Calculated properties

Compound  Symmetry  Method  Remark  net magnetic moment μ [μ_B/atom]
LaAgTl2  I4/mmm, No. 139  DFT (r2SCAN)  -  0.00
SnNbSe2  P-6m2, No. 187  r²SCAN+rVV10  -  0.00
Sr2AlSbO6  Fm-3m, No. 225  r²SCAN+rVV10  -  0.00
Ti2GaGe3  Amm2, No. 38  DFT (r2SCAN)  -  0.00
MnPd6Tl  I4mm, No. 107  DFT (r2SCAN)  the magnetic order is undecided  0.64
K2Ag5In4  Fmmm, No. 69  DFT (r2SCAN)  -  0.00
DyNi4P2  P42/mnm, No. 136  DFT (r2SCAN)  4f moments left out  0.00
rutile-type ZnF2  -  r²SCAN0  -  0.00
Mn3Al2B2  Cmmm  DFT (r2SCAN)  -  0.00
infinite-layer SrFeO2  -  DFT (r2SCAN)  -  0.00
NdP3O9  C2221, No. 20  r²SCAN+rVV10  4f moments left out  0.00
Mg4CdTe5  P3m1  HSEsol  -  0.00
Y2GeS  R-3m  DFT (r2SCAN)  -  0.00
LuAuSn  F-43m, No. 216  DFT (r2SCAN)  -  0.00
GaPSe2S2  C2  r²SCAN+rVV10  -  0.00
Pr2MoB2O9  P-1, No. 2  r²SCAN+rVV10  4f moments left out  0.00
Sc5Pt3  P63/mcm, No. 193  DFT (r2SCAN)  -  0.00
Cu2GaAlO4  P-3m1, No. 164  hybrid DFT (HSE06)  -  0.00
BiSn4Te3  I4/mmm, No. 139  r²SCAN+rVV10  -  0.00
GaSbO3  Pcca, No. 54  hybrid DFT (HSE06)  -  0.00
CuSn2  Fm-3m, No. 225  DFT (r2SCAN)  -  0.00
chalcopyrite BeSiP2  -  r²SCAN+rVV10  -  0.00
Bi4Ta2O11  P-1, No. 2  DFT (r2SCAN)  -  0.00
Hf2Te  C2/m, No. 12  DFT (PBEsol)  -  0.00